DFT results

CrFe₅Pd₂ (No. 139) was studied in PBEsol (remark: doubtful), where its incompressibility equals 174 GPa.

Cu₃AsS₄ (No. 7) was studied in PET-OMat-S (machine-learned potential), where its incompressibility equals 56 GPa.

In₄NPAs₂ (No. 115) was studied in BEEF-vdW, where its incompressibility equals 58 GPa.

Mg₂La₂Sb₂C (No. 139) was studied in PBEsol, where its incompressibility equals 60 GPa.

Within PBEsol, TaTi₂ (No. 227) is found to have an incompressibility of 137 GPa.

NiCu₄Ag₄ (No. 139) was studied in PBEsol, where its incompressibility equals 147 GPa.

Zr3Ni4 (I4/mmm) was studied in MACE-MPA-0 (machine-learned potential), where its incompressibility equals 111 GPa.

Ag₉Au (No. 47) was studied in PBEsol, where its incompressibility equals 124 GPa.

CaNiSi₂ (No. 65) was studied in HSE06, where its incompressibility equals 102 GPa.

CeCuPb (No. 194) was studied in SevenNet-0 (machine-learned potential), where its incompressibility equals 52 GPa.

Within PET-OMAD-S (machine-learned potential), PtPd8 (I4/mmm) is found to have an incompressibility of 213 GPa.

TiRu₂Ni (No. 123) was studied in BEEF-vdW, where its incompressibility equals 221 GPa.

LaFePdSb2 (P4/nmm) was studied in SevenNet-0 (machine-learned potential), where its incompressibility equals 71 GPa.

Rh7Si (Fm-3m) was studied in N12, where its incompressibility equals 268 GPa.

TaVIr₂ (No. 107) was studied in SevenNet-l3i5 (machine-learned potential), where its incompressibility equals 269 GPa.

Within PET-MAD-S 1.6 (machine-learned potential), Al3GaN3P (Cm) is found to have an incompressibility of 159 GPa.

TiTa2RhAl8 (Pmm2) was studied in PET-OMat-S (machine-learned potential), where its incompressibility equals 128 GPa.

IrTi₄Al₅ (No. 123) was studied in PBEsol, where its incompressibility equals 134 GPa.

SbBr₃ (No. 162) was studied in r2SCAN+rVV10, where its incompressibility equals 13 GPa.

CaOF (No. 12) was studied in SevenNet-0 (machine-learned potential), where its incompressibility equals 68 GPa.

CaLaGaPb (No. 38) was studied in HSE06, where its incompressibility equals 48 GPa.

Within rev-vdW-DF2, HfRuI₆ (No. 162) is found to have an incompressibility of 13 GPa.

Within PET-OMat-S (machine-learned potential), Ta₃MnIr₄ (No. 65) is found to have an incompressibility of 227 GPa.

In₂SnC (No. 194) was studied in r2SCAN, where its incompressibility equals 76 GPa.